Within MGGAC, InGa2AlN2As2 (space group Pm) (on the lattice of InGa2AlN2P2) is found to have a density of states N(E) averaged over approximately EF ± 0.2 eV of 0.088 states/eV per atom.